First-principles data

cubic Ag₇Sn [Fm3̄m], (111) in-plane biaxial strain of +0.5% by SevenNet-0 (machine-learned potential) => mean atomic volume 18.9 Å^3/atom
Mg2SnGeN4 [Pmn21], -1.5% uniaxial strain along [100], other dimensions held by DFT-PBEsol => wavenumber of the lowest-lying optical phonon at the Brillouin zone centre (negative if imaginary) 98.54 cm⁻¹, one-third of the trace of the high-frequency dielectric tensor 5.587, n_avg (long-wavelength limit, mean over directions) 2.364
NaAg2InCl6 [R3], -4.5% biaxial strain in the (0001) plane by r2SCAN+D3(BJ) => elastic strain energy 14.14 meV per atom, mean in-plane stress σ_∥ (positive = tensile) -2.039 GPa
AuAlTe2 [I-42d] by DFT-PBEsol => bulk modulus B 57 GPa
tetragonal FeNb₅ [P4/mmm] by TASK => electronic DOS in a window of about ±0.2 eV centered on the Fermi energy 0.931 states/eV per atom, spin polarization P close to the Fermi level 10.88 %, maximum local spin moment 2.573 μB
hcp titanium, +1% strain along [112̄0], no Poisson relaxation by DFT-r2SCAN => mean distance to the closest neighbouring atom 2.874 Å, minimum first-shell coordination distance d_min of Ti 2.874 Å, first-shell Ti bond distance (max.) 2.965 Å
β-hafnium molybdate, ε_biax = +2% in the (001) plane, all other strains zero by B3PW91 => calculated smallest direct gap 4.689 eV
ZrAuGa [F-43m], -0.75% uniaxial strain along [001] by PBEsol+SOC => calculated energy gap 0.41 eV
orthorhombic Al₃As₃GaP [Amm2] by DFT-r2SCAN => a-axis length 3.976 Å, unit cell dimension b 7.951 Å, c lattice constant 11.24 Å, ρ_calc 3.798 g/cc, mean distance to the closest neighbouring atom 2.415 Å, minimum first-shell coordination distance d_min of As 2.435 Å
In3Al2P3Sb2 [R3m] by SevenNet-0 (machine-learned potential) => wavenumber of the lowest-lying optical phonon at the Brillouin zone centre (negative if imaginary) 27.24 cm⁻¹
CaGa2P2O7 [R32] by DFT-PBEsol (remark: without LO-TO splitting) => highest phonon wavenumber at q = 0 (without LO–TO splitting) 990 cm⁻¹
rhombohedral GaH₆Y [R3̄m] by DFT-PBEsol => mean atomic volume 8.3 Å^3/atom
rhombohedral BHf₃N [R3m] by DFT-r2SCAN => basal-plane resistivity due to electron-phonon scattering at room temperature 52.15 micro-ohm cm, ρ_c (phonon-limited, 300 K) 54.40 micro-ohm cm, electron-phonon interaction constant lambda 0.639, 300 K electron mean free path 3.412 nm
2H-tungsten(IV) selenide by r2SCANh => calculated energy gap 1.53 eV [lab value: band gap = 1.2 eV (layer-type)]
orthorhombic AlGaMg [Imma] by DFT-HSE06 => electronic DOS in a window of about ±0.2 eV centered on the Fermi energy 0.326 states/eV per atom
orthorhombic Mo₅Ta₃ [Fmmm] by PET-MAD-S 1.6 (machine-learned potential) => enthalpy of formation -0.10 eV per atom